Simulation summary

decomposition of HCOOH* to HCOO* + H* over Ru(0001) in the presence of coadsorbed cyclopentadienyl (Cp) at 1.3 nm⁻², periodic surface cell of 1.59 square nanometres by rev-vdW-DF2 -> transition-state O–H bond length for the bond being broken 1.36 angstrom, abs(ν_imag) at the TS, rigid slab 1007 cm-1, q_ads(TS), net Bader charge -0.42 e, zero-point energy correction to the forward activation energy -0.18 eV
CH3CH(CH3)OH* dissociation to CH3CH(CH3)O* + H* on CO/Ir(111) with 7.8 CO species/nm², periodic surface cell of 1.03 square nanometres by rev-vdW-DF2 (remark: the layer rearranges into a higher form than its reference, and a lower one may exist) -> transition-state O–H bond length for the bond being broken 1.54 angstrom, abs(ν_imag) at the TS, rigid slab 629 cm-1, q_ads(TS), net Bader charge -0.16 e, zero-point energy correction to the forward activation energy -0.19 eV